| formula | space group | system | functional | remark | result |
|---|---|---|---|---|---|
| Pd | - | (111) slab, 17.9 Å film | revPBE | - | density of states N(E) averaged over approximately EF ± 0.2 eV 2.211 states/eV per atom |
| Mo2W | - | thin film exposing the (001) face, about 13 Å thick ({110} on the underlying cubic axes) | GGA-PBEsol | - | density of states N(E) averaged over approximately EF ± 0.2 eV 0.768 states/eV per atom |
| alpha-Fe | - | (111) slab, 4.9 Å film | GGA-PBE | - | density of states N(E) averaged over approximately EF ± 0.2 eV 1.115 states/eV per atom; near-EF spin polarization -43.90 %; maximum local spin moment 2.812 Bohr magnetons |
| MnP-type NiSi | No. 62 | (001) slab, 8.3 Å film | revPBE | - | density of states N(E) averaged over approximately EF ± 0.2 eV 0.475 states/eV per atom |
| orthorhombic MnCoBaGe2 | No. 43 | (010) slab, 10.6 Å film | GGA-PBE | doubtful | density of states N(E) averaged over approximately EF ± 0.2 eV 0.731 states/eV per atom; near-EF spin polarization -8.52 %; maximum local spin moment 3.494 Bohr magnetons |
| VO2 | - | thin film exposing the (001) face, about 7 Å thick, with Mn for the outermost V | GGA-PBE | - | density of states N(E) averaged over approximately EF ± 0.2 eV 0.204 states/eV per atom; near-EF spin polarization 97.85 %; maximum local spin moment 3.146 Bohr magnetons |
| monoclinic WNbTe4 | No. 8 | - | vdW-DF-cx | - | density of states N(E) averaged over approximately EF ± 0.2 eV 0.522 states/eV per atom |
| cubic Al2Pd | No. 225 | (311) slab, 8.9 Å film | r²SCAN+rVV10 | - | density of states N(E) averaged over approximately EF ± 0.2 eV 0.454 states/eV per atom |